{"formula": "hexagonal Ti", "sg": "P6_3/mmc", "case": "free-standing 3.94 nm thick (0001) film, thickness of 17 atomic planes", "xc": "PBEsol on rescaled r²SCAN geometries", "remark": "functionals differ widely on its moments", "max. site magnetic moment [Bohr magnetons]": 0.12, "algebraically smallest magnetic moment on any atom (largest moment defined as positive) [Bohr magnetons]": -0.02, "net total of the atom-resolved magnetic moments (17-atom cell) [Bohr magnetons]": 0.20}
{"formula": "tetragonal Al3Zr", "sg": "I4/mmm", "case": "free-standing 1.36 nm diameter [110] nanowire, D0_23, 48-atom axial repeat (Al36Zr12)", "xc": "RPBE on rescaled r²SCAN geometries", "remark": "functionals differ widely on its moments; its moments gain little, and may vanish with more k-points", "max. site magnetic moment [Bohr magnetons]": 0.13, "algebraically smallest magnetic moment on any atom (largest moment defined as positive) [Bohr magnetons]": -0.03, "net total of the atom-resolved magnetic moments (48-atom cell) [Bohr magnetons]": 0.44}
{"formula": "cubic Ni", "sg": "Fm-3m", "case": "free-standing 0.4 nm thick (111) film, thickness of 2 atomic planes", "xc": "r²SCAN on rescaled PBEsol geometries", "max. site magnetic moment [Bohr magnetons]": 0.84, "net total of the atom-resolved magnetic moments (2-atom cell) [Bohr magnetons]": 1.68}
{"formula": "cubic Mo", "sg": "Im-3m", "case": "cleavage through a sheet of Pd on Mo sites in the (100) plane, palladium sheet concentration 2.52/nm², equivalent to 1 in every 4 primitive planar cells, neutral supercell, split at an interlayer distance of 1.58 Å", "xc": "r2SCAN", "remark": "r2SCAN probably overstates the clean faces' magnetism", "largest site magnetic moment with the two halves pulled rigidly apart by 2.2 Å [Bohr magnetons]": 0.78, "largest local moment μ_max in the unrelaxed, widely separated halves [Bohr magnetons]": 0.86}
{"formula": "cubic Rh", "sg": "Fm-3m", "case": "free-standing 1.21 nm thick (110) film, 9 layers of atoms, upper face decorated with ordered hydrogen adatoms at an areal density of 9.8 nm⁻²", "xc": "r2SCAN", "remark": "magnetic here, unlike the bulk, perhaps spuriously; functionals differ widely on its moments", "max. site magnetic moment [Bohr magnetons]": 0.78, "algebraically smallest magnetic moment on any atom (largest moment defined as positive) [Bohr magnetons]": -0.23, "net total of the atom-resolved magnetic moments (10-atom cell) [Bohr magnetons]": 0.71}
{"formula": "HfN", "sg": "Fm-3m", "case": "free-standing 0.23 nm thick (100) film, 1 atomic layer", "xc": "PBEsol on rescaled r²SCAN geometries", "remark": "functionals differ widely on its moments", "max. site magnetic moment [Bohr magnetons]": 0.00}
{"formula": "hexagonal TaN", "sg": "P-6m2", "case": "cleavage through a sheet of interstitial B in the (10-10) plane, WC-type, B at 2.95 atoms/nm² (1 per 4 primitive cells of the plane), neutral cell, cleavage between planes 1.70 Å apart, N outermost on one fracture face and Ta on the other", "xc": "r2SCAN", "remark": "r2SCAN probably overstates the clean faces' magnetism", "largest site magnetic moment with the two halves pulled rigidly apart by 0.9 Å [Bohr magnetons]": 0.20, "largest site magnetic moment with the two halves pulled rigidly apart by 1.4 Å [Bohr magnetons]": 0.50, "largest site magnetic moment with the two halves pulled rigidly apart by 2.2 Å [Bohr magnetons]": 0.47, "largest local moment μ_max in the unrelaxed, widely separated halves [Bohr magnetons]": 0.45}
{"formula": "cubic Co", "sg": "Fm-3m", "case": "free-standing 1 nm diameter [100] nanowire, 26 atoms per unit cell", "xc": "RPBE on rescaled PBEsol geometries", "remark": "a lower magnetic state may have been missed", "max. site magnetic moment [Bohr magnetons]": 1.94, "algebraically smallest magnetic moment on any atom (largest moment defined as positive) [Bohr magnetons]": 1.68, "net total of the atom-resolved magnetic moments (26-atom cell) [Bohr magnetons]": 46.82}
{"formula": "Al3Hf", "sg": "I4/mmm", "case": "free-standing 0.63 nm diameter [001] nanowire, D022 structure, 16 atoms per repeat, as Al12Hf4", "xc": "RPBE on rescaled r²SCAN geometries", "remark": "partly reconstructed from the ideal cut", "max. site magnetic moment [Bohr magnetons]": 0.28, "algebraically smallest magnetic moment on any atom (largest moment defined as positive) [Bohr magnetons]": 0.00, "net total of the atom-resolved magnetic moments (16-atom cell) [Bohr magnetons]": 1.01}
{"formula": "hexagonal WC", "sg": "P-6m2", "case": "free-standing 0.97 nm diameter [10-10] nanowire, modeled as a periodic W18C18 cell of 36 atoms", "xc": "RPBE on rescaled r²SCAN geometries", "remark": "functionals differ widely on its moments", "max. site magnetic moment [Bohr magnetons]": 0.00}
{"formula": "WSi2", "sg": "I4/mmm", "case": "free-standing 2.04 nm diameter [100] nanowire, 78 atoms per repeat, as W26Si52", "xc": "r2SCAN", "remark": "magnetic here, unlike the bulk, perhaps spuriously; functionals differ widely on its moments; its moments gain little, and may vanish with more k-points", "max. site magnetic moment [Bohr magnetons]": 0.44, "algebraically smallest magnetic moment on any atom (largest moment defined as positive) [Bohr magnetons]": -0.02, "net total of the atom-resolved magnetic moments (78-atom cell) [Bohr magnetons]": 1.64}
{"formula": "orthorhombic ZrSi2", "sg": "Cmcm", "case": "free-standing 0.42 nm diameter [001] nanowire, modeled as a periodic ZrSi2 cell of 3 atoms", "xc": "RPBE on rescaled r²SCAN geometries", "remark": "another spin state competes", "max. site magnetic moment [Bohr magnetons]": 0.73, "algebraically smallest magnetic moment on any atom (largest moment defined as positive) [Bohr magnetons]": -0.01, "net total of the atom-resolved magnetic moments (3-atom cell) [Bohr magnetons]": 0.73}
{"formula": "hexagonal VSi2", "sg": "P6_222", "case": "free-standing 2.32 nm thick (0001) film, thickness of 11 atomic planes", "xc": "RPBE on rescaled r²SCAN geometries", "max. site magnetic moment [Bohr magnetons]": 1.18, "algebraically smallest magnetic moment on any atom (largest moment defined as positive) [Bohr magnetons]": -0.01, "net total of the atom-resolved magnetic moments (33-atom cell) [Bohr magnetons]": 2.92}
{"formula": "hexagonal BeO", "sg": "P6_3mc", "case": "cleavage on the (0001) plane, wurtzite, cleavage between layers spaced by 1.65 Å, complementary Be- and O-terminated faces", "xc": "r2SCAN", "largest site magnetic moment with the two halves pulled rigidly apart by 2.6 Å [Bohr magnetons]": 0.28, "largest site magnetic moment with the two halves pulled rigidly apart by 3.6 Å [Bohr magnetons]": 0.32}
{"formula": "tetragonal TaAl3", "sg": "I4/mmm", "case": "cleavage on the (101) plane, D0₂₂, 0.87 Å interlayer spacing across the cut, pure-Al outer layer on each face", "xc": "r2SCAN", "remark": "r2SCAN probably overstates the clean faces' magnetism", "largest site magnetic moment with the two halves pulled rigidly apart by 3.6 Å [Bohr magnetons]": 0.10, "largest local moment μ_max in the unrelaxed, widely separated halves [Bohr magnetons]": 0.11}
{"formula": "Mo3Al", "sg": "Pm-3n", "case": "free-standing 0.97 nm diameter [100] nanowire, 24 atoms per repeat, as Al6Mo18", "xc": "PBEsol on rescaled r²SCAN geometries", "remark": "functionals differ widely on its moments", "max. site magnetic moment [Bohr magnetons]": 0.23, "algebraically smallest magnetic moment on any atom (largest moment defined as positive) [Bohr magnetons]": -0.03, "net total of the atom-resolved magnetic moments (24-atom cell) [Bohr magnetons]": 1.11}
{"formula": "TiAl", "sg": "P4/mmm", "case": "cleavage on the (110) plane, L10 structure, cut between atomic planes 1.41 Å apart, with Al outermost on one side and Ti on the other", "xc": "r2SCAN", "remark": "r2SCAN probably overstates the clean faces' magnetism", "largest site magnetic moment with the two halves pulled rigidly apart by 1.9 Å [Bohr magnetons]": 0.59, "largest site magnetic moment with the two halves pulled rigidly apart by 2.6 Å [Bohr magnetons]": 1.13, "largest site magnetic moment with the two halves pulled rigidly apart by 3.6 Å [Bohr magnetons]": 1.17, "largest local moment μ_max in the unrelaxed, widely separated halves [Bohr magnetons]": 1.18}
{"formula": "tetragonal W2N", "sg": "I4_1/amd", "case": "free-standing 0.55 nm diameter [110] nanowire, modeled as a periodic W8N4 cell of 12 atoms", "xc": "r2SCAN", "remark": "partly reconstructed from the ideal cut; magnetic here, unlike the bulk, perhaps spuriously; functionals differ widely on its moments; its moments gain little, and may vanish with more k-points", "max. site magnetic moment [Bohr magnetons]": 0.19, "algebraically smallest magnetic moment on any atom (largest moment defined as positive) [Bohr magnetons]": -0.15, "net total of the atom-resolved magnetic moments (12-atom cell) [Bohr magnetons]": 0.06}